formula & symmetry & system & theory & remark & isotropic hyperfine constant a(²⁹Si) [MHz] & axial component b of the ²⁹Si hyperfine tensor (A∥ = a + 2b) [MHz] \\
\hline
3C-SiC & #216 & ruthenium-on-silicon substitution (Ru(Si)), 3C polytype, charge +1, spin 1/2, about D2d symmetry, nucleus: Si with 4 C at 1.88 to 1.89 Å, 6.17 Å from the atom with the most spin, mean of 4 alike & PBEsol on HSE06 geometries & the isotropic part lacks core polarization & -1.78 & -0.47 \\
alpha-quartz SiO2 & #154 & sulfur-on-oxygen substitution neighboring a nitrogen-on-oxygen substitution (S(O)–N(O)), charge 0, spin 1/2, about C1 symmetry, nucleus: Si with 2 O at 1.61 to 1.62 Å, 1 N at 1.68 Å and 1 S at 2.09 Å, 1.68 Å from the atom with the most spin & r²SCAN on HSE06 geometries & the isotropic part lacks core polarization & 35.6 & -0.67 \\
diamond cubic Si & #227 & copper interstitial neighboring substitutional germanium (Cu(i)–Ge(Si)), charge 0, spin 1/2, about C2v symmetry, nucleus: Si with 4 Si at 2.35 Å, 4.77 Å from the atom with the most spin, mean of 2 alike & PBEsol on HSE06 geometries & probably depends on the cell's size; the isotropic part lacks core polarization & -62.4 & -2.05 \\
zinc-blende SiGe & #216 & manganese interstitial (Mn(i)), an ordered alloy, charge +2, spin 5/2, about Td symmetry, nucleus: Si with 4 Ge at 2.40 Å, 4.63 Å from the atom with the most spin, mean of 12 alike & HSE & the isotropic part lacks core polarization & -1.14 & -0.24 \\
β-Si3N4 & - & cadmium-on-silicon substitution (Cd(Si)), charge -1, spin 1/2, about Cs symmetry, nucleus: Si with 4 N at 1.72 to 1.73 Å, 1.73 Å from the atom with the most spin, the higher in isotropic coupling's size of 2 such & HSE & the isotropic part lacks core polarization & 29.5 & 0.18 \\
hafnon (HfSiO4) & - & hydrogen interstitial neighboring an yttrium-on-hafnium substitution (H(i)–Y(Hf)), charge -1, spin 1/2, about C1 symmetry, nucleus: Si with 4 O at 1.62 to 1.65 Å, 1.87 Å from the atom with the most spin & r²SCAN on HSE06 geometries & this charge is never the stable one; the isotropic part lacks core polarization & 27.0 & -1.57 \\
h-BN & - & boron monovacancy neighboring a silicon-on-boron substitution (V(B)–Si(B)), at the measured lattice, charge -1, spin 1/2, about C1 symmetry, nucleus: Si with 4 N at 1.64 to 1.92 Å, part of the defect, 4.01 Å from the atom with the most spin & PBEsol on HSE06 geometries & the isotropic part lacks core polarization & 0.42 & 0.38 \\
sinoite (Si2N2O) & - & vanadium-on-silicon substitution, charge 0, spin 1/2, about C1 symmetry, nucleus: Si with 1 O at 1.62 Å and 3 N at 1.71 to 1.73 Å, 3.16 Å from the atom with the most spin & r²SCAN on HSE06 geometries & the isotropic part lacks core polarization & -28.2 & -1.69 \\
zircon (ZrSiO4) & - & oxygen divacancy (V(O)–V(O)), charge -1, spin 1/2, about C2 symmetry, nucleus: Si with 3 O at 1.68 to 1.69 Å, 3.32 Å from the atom with the most spin, mean of 2 alike & PBEsol on HSE06 geometries & this charge is never the stable one; the isotropic part lacks core polarization & 35.3 & 1.70 \\
monoclinic ZrO2 & P21/c & Si on Zr's site next to Si on Zr's site, charge -1, spin 1/2, about C1 symmetry, nucleus: Si with 6 O at 1.78 to 1.87 Å, part of the defect, 3.31 Å from the atom with the most spin & HSE & this charge is never the stable one; the isotropic part lacks core polarization & -93.5 & -1.58 \\